Calculations on cubic potassium tetrahydroborate [F4̄3m] (+2% uniaxial strain along [110]) with DFT (PBE) yield an εs of 5.4.